First-principles data

LDA (VWN) predicts that Sc2SnSe2S2 (space group Cm) (remark: doubtful: it includes the strain energy of another functional's geometry) has a ΔE_mix vs. C2/m Sc2SnSe4 and C2/m Sc2SnS4 of 0.499 meV/atom.